Computed values

When boron-site carbon next to nitrogen-site sulfur in cubic BN (charge +1, spin 1/2, about C3v symmetry, nucleus: B with 4 N at 1.54 to 1.56 Å, 2.28 Å from the atom with the most spin, mean of 3 alike) is calculated with DFT-HSE06, the quadrupole coupling eQVzz/h of ¹¹B is 0.38 MHz, the field-gradient asymmetry η is 0.60, the net spin on the atom (in its Voronoi cell) is 0.015 electrons, the net s spin on the atom (in its PAW sphere) is 0.002 electrons and the net p spin on the atom (in its PAW sphere) is 0.001 electrons.